DFT results

optB88-vdW predicts that Ti4Ir27Rh (space group Cmmm) has an electronic density of states near the Fermi level (within about 0.4 eV) of 0.767 states/eV per atom.